Calculated properties

We ran r2SCAN with spin–orbit coupling on holes in BPS4 (I222) and found that its Seebeck coefficient at 300 K (doping 1e+18 per cm³) is 640 μV/K, its Seebeck coefficient at 300 K (doping 1e+19 per cm³) is 442 μV/K, its Seebeck coefficient at 300 K (doping 1e+20 per cm³) is 250 μV/K and its Seebeck coefficient at 300 K (doping 1e+21 per cm³) is 85 μV/K.